formula & system & theory & remark & result \\
\hline
pristine W(110) & Cl atom (bonded to Mo, and to W of the surface; one of 2 alike) of intact adsorbed MoCl5, at a coverage of 0.88/nm² & r2SCAN+rVV10 & may be in another magnetic state; at best metastable, as a reacted form is lower & length of the Cl–Mo bond 2.47 Å; d(Cl–W_surf) 2.41 Å; perpendicular height above the outermost heavy atom of the adsorbate-free substrate 2.5 Å \\
OH-terminated α-cristobalite SiO$_2$(101) bearing 4.9 single Si–OH groups per square nanometer & Cl atom (in Cl4Mo; bonded to Mo; one of 2 alike) of the adsorbed product of the step O-H* + MoCl5 → O-MoCl4* + HCl, at a coverage of 0.61/nm² & r2SCAN+rVV10 & the product may have lower forms & length of the Cl–Mo bond 2.25 Å; perpendicular height above the outermost heavy atom of the adsorbate-free substrate 2.4 Å \\